hexagonal Ba(OH)Br (#186) | r2SCAN | calculated E_gap: 5.15 eV